DFT results

Crystal & Symmetry & System & Method & Shortest Te–Te distance [Å] \\
\hline
Al25Te2P27 & Cm & close pair & DFT (r2SCAN) & 3.104 \\
Ga6Al3As5TeSb3 & P3 & far pair & DFT (r2SCAN) & 7.819 \\
Hf3Ti3TeS5Se6 & P3 & far pair & r²SCAN+D3(BJ) & 7.096 \\
K$_{8}$Au$_{2}$TeCl$_{5}$ & Fmm2 & close pair & DFT (r2SCAN) & 2.799 \\
ordered KCu$_{2}$NbTe$_{0.5}$Se$_{3.5}$ & P1 & close pair & hybrid DFT (HSE06) & 3.967 \\